Calculated properties

| Formula | Symmetry | System | Method | Result |
|---|---|---|---|---|
| Ta4NbV3W4Mo4 | Amm2 | - | DFT-r2SCAN | density ρ 13.60 g cm⁻³; ⟨d_NN⟩ 2.716 Å; unit-cell parameter a 6.346 Å; unit cell dimension b 6.338 Å; lattice parameter c 12.68 Å; average nearest-neighbor distance around Nb (CN = 8) 2.751 Å |
| VOF(100) surface | P4_12_12 | film thickness 9.2 Å | HISS | CBM depth below vacuum 4.07 eV |